| formula | case | theory | O-H bond length of the most positive H [Å] | zero-point energy [kJ/mol] | coordination number of Sn |
|---|---|---|---|---|---|
| aqueous [SnF3(OH)]²⁻ | seesaw, singlet | B3LYP-D4/C-PCM with no outer waters | 0.970 | 40.8 | 4 |